Ra₂DyCu₂CoO₇ (Pmmm) was studied in r2SCAN+U shifted to the HSE06 gap (remark: 4f levels left out), where its calculated onset above band gap equals 0.59 eV, its onset of direct absorption at 10 per μm equals 2.46 eV, its direct absorption at 589 nm equals 0.089 per μm and its efficiency of an ideal solar cell 0.5 μm thick by direct absorption equals 12.7 %. Within r2SCAN+rVV10 shifted to the HSE06 gap, CuPdCl₄ (P-1) is found to have a calculated onset above band gap of 0.13 eV. FrRbSb₃ (Fmmm) was studied in r2SCAN+rVV10 shifted to the HSE06 gap, where its calculated onset above band gap equals 0.05 eV and its direct absorption at 589 nm equals 10 per μm. NpCl2F5 (P-1) was studied in r2SCAN+rVV10 shifted to the HSE06 gap, where its calculated onset above band gap equals 0.87 eV, its onset of direct absorption at 10 per μm equals 3.53 eV, its direct absorption at 589 nm equals 0.45 per μm and its efficiency of an ideal solar cell 0.5 μm thick by direct absorption equals 12.4 %.